ZnY₂Se₄ [P3m1, no. 156], at 1.5 GPa by HSE06@PBE -> calculated energy gap 1.2 eV
antiperovskite Cr3GaN [Pm-3m] by LAK (remark: doubtful: a missing or small moment may come from starting with too little spin, or none) -> mean atomic volume 11 A^3/atom
AlYSc₂O₆ [R3, no. 146] by DFT-LDA -> electron band mass 1.64 m_0
Ta3Ge [Pm-3m] by DFT (PBEsol) (remark: doubtful) -> Fermi velocity averaged over the Fermi surface 3.328 10⁵ m/s